Calculated properties

compound & space group & functional & result \\
\hline
chromium technetium fluoride CrTcF6 & C2/m & r2SCAN+U & hull distance 54 meV/atom; ρ 4.15 g/cm^3 \\
RbGeB3O7 & Pna21 & r²SCAN & absolute value of eQV_zz/h at the germanium nucleus 25.7 MHz; highest pure quadrupole resonance frequency of germanium 4.01 MHz \\
ZnB3O4(OH)3 & P21/c & r²SCAN & heat of formation -1.98 eV/atom \\
sodium lanthanum bismuth sulfide Na3LaBi2S6 & C2/m & r2SCAN with spin–orbit coupling & r²SCAN energy gap with spin-orbit interaction 1.96 eV \\
SrMg2Ag3 & P6/mmm & r²SCAN & N(E_F) 0.41 per eV per atom \\
copper nickel tin oxide CuNiSnO4 & Imma & r2SCAN+U & hull distance 87 meV/atom; ρ 6.45 g/cm^3; DFT+SOC formation energy -1.338 eV/atom \\
La2RhIrAs2O2 & P-4m2 & r²SCAN & average La Bader charge 1.99 e; average Rh Bader charge -0.23 e; average Ir Bader charge -0.54 e; average As Bader charge -0.26 e; average O Bader charge -1.35 e \\
potassium thallium fluoride K5TlF6 & C2/m & r²SCAN & average Bader volume of K 19.4 Å3; average Bader volume of Tl 29.2 Å3; average Bader volume of F 17.5 Å3 \\
La4SbP2Se & P2/m & r2SCAN+rVV10 & modulus of rigidity 42.0 GPa; tensile modulus 105 GPa; ν 0.26; ρ 5.76 g/cm^3; inverse volume compressibility 71.8 GPa; universal anisotropy index A^U 1.1 \\
intermetallic VWMo & I4mm & r²SCAN & reflectance at a wavelength of 450 nm 59 %; reflectance at a wavelength of 550 nm 56 %; reflectance at a wavelength of 633 nm 58 %; reflectance at a wavelength of 650 nm 59 % \\
C22H18Cl2N2Pd & P-1 & r2SCAN+rVV10 & average Bader volume of N 11.2 Å3; average Bader volume of H 6.6 Å3; average Bader volume of Pd 17.0 Å3; average Bader volume of C 10.9 Å3; average Bader volume of Cl 30.6 Å3 \\
intermetallic LaIr4Sn6 & I-42m & r²SCAN & bulk elastic modulus 133 GPa \\